DFT results

| crystal | symmetry | case | theory | remark | result |
|---|---|---|---|---|---|
| Cl6 Cu1 Nb1 | Cm, no. 8 | H at an interstitial site | the study of a defect (r2SCAN+rVV10, against HSE06's band edges, with one trapped carrier's self-interaction removed) | - | defect's formation energy in mid-gap, under the growth that favours it 0.50 eV |
| O8 Pb1 Ti3(100) surface | P-42_1m, no. 113 | - | band alignment in G0W0 (on r2SCAN's bands) | - | ionisation energy by G0W0 8.28 eV; electron affinity by G0W0 at the most stable face 5.59 eV |
| Al1 Br1 Se2 Tl2(110) surface | I-4m2, no. 119 | - | band alignment in G0W0 (on r2SCAN's bands) | - | ionisation energy by G0W0 6.18 eV; electron affinity by G0W0 at the most stable face 3.89 eV |
| Ac1 O1 Se1 | Cmce, no. 64 | - | r²SCAN | - | volume 23.1 Å³ per atom |
| F-terminated Si-face 3C-SiC(111) | - | - | PBEsol | - | grafting energy -1.11 eV per site |
| HgSiF6 | R-3 | - | r²SCAN | - | net moment 0.00 μB per atom |
| matlockite-type BaIF | P4/nmm | - | r2SCAN+rVV10 | - | energy of formation -3.24 eV per atom |
| Ca5 O6 Zn1 | C2/m, no. 12 | - | r²SCAN | - | density 3.83 g/cm³; energy above competing phases 58 meV/atom; cohesive energy 5.31 eV/atom |
| CuGaS2:Zn ([Zn] = 10^20 cm⁻³, growth temperature 950 °C, anion share 1, Cu share 1) | - | - | HSE (33% exact exchange) | - | acceptor level 0.0851 eV |
| CuInSe2:Zn ([Zn] = 10^18.5 cm⁻³, growth temperature 550 °C, anion share 1, Cu share 1) | - | - | VASP (PBEsol) | - | log10 of the holes per cm³ 20.83; acceptor level 0.0386 eV; supersaturation -0.498 eV |
| H1 La6 Ni6 Y3 | R-3, no. 148 | no spin | r²SCAN | - | energy of formation -0.28 eV per atom |
| Th2Co2Bi | Pmmn | (001) surface, no spin | r2SCAN+rVV10 | - | work function 4.26 eV |
| Mo1 Sb2 Ti2 | I4/mmm, no. 139 | - | r²SCAN | the magnetic order is undecided | net moment 0.04 μB per atom |
| thallium tetrafluoroaluminate | I4/mcm, no. 140 | - | HSE06 | - | calculated least direct gap 5.41 eV |
| Ge1 Hf1 V1 | I4/mmm, no. 139 | - | r2SCAN+rVV10 | - | energy of formation -0.70 eV per atom |
| CN-functionalized Ge(111) surface strained by +1.2% | - | - | Our DFT code (LDA) | - | grafting energy 0.273 eV per site; ionisation potential 8.85 eV; electron affinity 8.85 eV |